Computed values

amorphous Mo51Y20Zr17Al12 was studied in r²SCAN (remark: a learned potential made the glass; this method failed its lab check), where its thermal conductivity at 600 K equals 9.73 W/mK.
amorphous Mo72Ti16Ta12 was studied in r²SCAN (remark: a learned potential made the glass; some cells are partly ordered; this method failed its lab check), where its thermal conductivity at 100 K equals 2.62 W/mK, its thermal conductivity at 150 K equals 3.75 W/mK, its thermal conductivity at 200 K equals 4.83 W/mK, its thermal conductivity at 250 K equals 5.88 W/mK, its thermal conductivity at 400 K equals 9.03 W/mK and its thermal conductivity at 500 K equals 11.1 W/mK.
W₀.₅₅Mo₀.₄₅ metallic glass was studied in r²SCAN (remark: a learned potential made the glass; some cells are partly ordered; this method failed its lab check), where its thermal conductivity at 600 K equals 14.0 W/mK.
amorphous Ni66W34 was studied in r²SCAN (remark: a learned potential made the glass; some cells are partly ordered; this method failed its lab check), where its thermal conductivity at 100 K equals 2.28 W/mK, its thermal conductivity at 150 K equals 3.29 W/mK, its thermal conductivity at 200 K equals 4.26 W/mK, its thermal conductivity at 250 K equals 5.21 W/mK, its thermal conductivity at 400 K equals 8.02 W/mK and its thermal conductivity at 500 K equals 9.87 W/mK.